DFT results

According to HISS, In on Hf's site near the interface of amorphous HfO2 on amorphous InGaZn4O7 (0.6 Å into the amorphous HfO2 from interface 2, at a site bonded to 7 O) (remark: one site in one model; involves a charge at which the stack's own anions bond to each other; not converged with the cell's size; the same calculation in HSE06 missed its lab check) has a +1/-1 trap level above the valence band edge of amorphous InGaZn4O7 of 1.96 eV.
At the TASK level, interstitial O near the interface of amorphous Al2O3 on amorphous InGaZn4O7 (0.1 Å into the amorphous Al2O3 from interface 1, bonded to 2 O at charge +2, bonded to 2 Al + 3 Zn at charge -2) (remark: one site in one model; a metastable level in HSE06; the glass itself may hold the carrier; the defect moves or rebonds away from this site; not converged with the cell's size; its depth differs with its charge; the same calculation in HSE06 missed its lab check) shows a +2/-1 trap level above the valence band edge of amorphous InGaZn4O7 of 0.02 eV.